monoclinic Hf2GaSi (111) (space group P2_1/m) by r2SCAN meta-GGA → electron work function 4.40 eV
monoclinic Cd2Ge2AsP3 (space group C2) by HSE06 hybrid DFT → calculated electronic band gap 1.43 eV
triclinic SbPO2F6 (space group P-1) by G0W0 from r²SCAN, before the exciton → calculated G0W0 band gap without excitonic effects 9.38 eV
monoclinic Ag17In9 (space group Cm) by r2SCAN meta-GGA → formation energy from the elements -0.05 eV atom⁻¹